HISS gives interstitial H in amorphous In-Ta oxide (In:Ta = 5:1) (remark: a learned potential made the glass; leaves out levels buried in the valence band) a σ(occupied KS H level) over sites, q = -1 of 0.23 eV.